Gallium incorporated on the mercury sublattice (site 3 of 4) in CdHg2Te3 (Pm) (substitution level 1/8) was studied in r²SCAN, where its lattice constant a equals 8.013 Å, its lattice constant b equals 4.665 Å, its lattice constant c equals 11.34 Å, its mean distance from the doped site to its 4 nearest neighbours equals 2.716 Å and its change in volume per atom equals -0.320 %.
Antimony incorporated on the tin sublattice in VSnS2Se2 (P-3m1) (substitution level 1/4) was studied in DFT-LDA, where its density of states within about 0.4 eV of the Fermi level equals 0.515 states/eV per atom, its spin polarisation near the Fermi level equals 40.53 %, its net spin moment of the cell equals 3.707 μB and its largest spin moment on one atom equals 0.973 μB.
Within PET-OMat-S (machine-learned potential), nickel incorporated on the copper sublattice in Ba2Cu2Cd2S5 (C2/m) (substitution level 1/6) is found to have a substitution energy of 0.62 eV.
CaIrSn (P-62m) was studied in GGA-PBEsol, where its density of states within about 0.2 eV of the Fermi level equals 0.503 states/eV per atom.
Within r2SCAN+D3(BJ)-ATM, the (010) surface of Rb2PdO2 (Immm) (6.1 Å film) is found to have an electron affinity of 0.54 eV.
Within PET-OMat-S (machine-learned potential), CoPt2O6(11-20) (P-31m) (10.2 Å slab) is found to have a surface energy of 1.34 J/m².
BaAg2SiSe2Te2 (C2) was studied in HISS, where its computed smallest direct gap equals 1.458 eV.
A neutral hafnium monovacancy in K2HfTaO6 (Fm-3m) (40 atoms per supercell) was studied in OFR2, where its density of states within about 0.4 eV of the Fermi level equals 0.762 states/eV per atom.
Pb4CdS5 (Immm) was studied in rev-vdW-DF2, where its computed smallest direct gap equals 0.770 eV.
The (100) surface of ScNiCu (Cmcm) (7.9 Å film) was studied in PET-OMat-S (machine-learned potential), where its surface energy equals 1.57 J/m².
Within r2SCAN+rVV10, MgPd5Ag4(101) (P4/mmm) (9.3 Å slab) is found to have a work function of 4.52 eV.
Within GGA-PBEsol, CaSe (P63/mmc) is found to have a volume of 25.7 Å³ per atom.